When TaCoNiRh in Pmmm is calculated with r²SCAN+SOC, the orbital moments (spins along a, Ni) is 0.003 μB.
When V₂FeNi₉ in P4/mmm is calculated with r²SCAN+SOC, the orbital moments (spins along c, Fe) is 0.056 μB and the orbital moments (spins along a, Fe) is 0.054 μB.